Simulation summary

Within B2GP-PLYP-D3(BJ)//ωB97X-D3(BJ), gaseous AsH2(hmds) (name: (bis(trimethylsilyl)amino)arsine) (remark: not checked against measurements) is found to have a vertical ionization energy of 8.65 eV, an adiabatic ionisation energy of 7.75 eV, an electron affinity (adiabatic, anion in loosely held pieces) of 0.08 eV and an anion vertical detachment energy (anion consists of loosely bound fragments) of 2.02 eV.
The reaction Ge-H* + SiH3(NiPr2) → Ge-SiH3* + HNiPr2 (ligand exchange on a hydrogen-ended surface) on Ge(111) surface with every top-layer Ge atom singly H-terminated (1.25 nm² cell) was studied in RPBE//r2SCAN+rVV10 (remark: not checked against measurements; a lower path may exist), where its activation barrier, largest rise from a minimum to a saddle equals 0.90 eV, its relative energy of the transition state (zero = separated reactants) equals 1.28 eV, its E_a,rev (largest minimum-to-saddle rise) equals 1.03 eV and its overall barrier height, largest energy difference between any state and a later, higher one, counting desorption equals 1.28 eV.